ZnSiCS (#156) was studied in PET-OMat-S (machine-learned potential), where its volume equals 14.2 Å³/atom.